## Cs2KIrO6 (Fm-3m)
HSE results
lattice constant a: 9.054 Å
density: 5.308 g/cm³
mean distance to the nearest neighbour: 2.200 Å

## K2HfTaO6 (Fm-3m)
r²SCAN results
lattice constant a: 8.141 Å
density: 6.570 g/cm³
mean distance to the nearest neighbour: 2.175 Å